Simulation summary

crystal & symmetry & case & method & result \\
\hline
orthorhombic ordered AlP$_{0.5}$As$_{0.25}$Sb$_{0.25}$ & Amm2 & +1.5% biaxial strain in the (001) plane & rSCAN & strain energy 3.726 meV atom⁻¹; half-trace of the in-plane stress tensor (compression negative) 1.717 GPa \\
trigonal CaSn$_{2}$Se$_{3}$ & P$\bar{3}$m1 & - & PET-OMAD-S (machine-learned potential) & atomic volume 26.4 A^3/atom \\